Calculated properties

r²SCAN gives tetragonal AlB4N5 [I-4] a length of lattice vector a of 5.945 angstrom, a length of lattice vector c of 3.793 angstrom, a crystallographic density D_x of 3.475 g/cm³, an average nearest-neighbor distance of 1.597 angstrom, a shortest B–neighbor distance in the first coordination shell of 1.567 angstrom and a d_max from B to its first coordination shell of 1.621 angstrom. r²SCAN predicts that tetragonal CaPtN [P42/mmc] (+3% biaxial strain in the (110) plane) has a length of lattice vector a of 3.784 angstrom, a length of lattice vector c of 7.264 angstrom, a crystallographic density D_x of 7.969 g/cm³, an average nearest-neighbor distance of 2.136 angstrom, a shortest N–neighbor distance in the first coordination shell of 1.892 angstrom and a d_max from N to its first coordination shell of 1.892 angstrom. HSE06 predicts that ScNbO4 [Cmc21] (+1.6% biaxial strain in the (001) plane) has a length of lattice vector a of 3.734 angstrom, a cell parameter along the b axis of 16.14 angstrom, a length of lattice vector c of 5.154 angstrom, a crystallographic density D_x of 4.317 g/cm³, an average nearest-neighbor distance of 1.929 angstrom and a d_max from O to its first coordination shell of 2.282 angstrom. r²SCAN gives tetragonal LiYS2 [I41/amd] (-1.6% biaxial strain in the (001) plane) a length of lattice vector a of 5.343 angstrom, a length of lattice vector c of 11.34 angstrom, a crystallographic density D_x of 3.282 g/cm³, an average nearest-neighbor distance of 2.673 angstrom, a shortest Li–neighbor distance in the first coordination shell of 2.673 angstrom and a d_max from Li to its first coordination shell of 2.931 angstrom.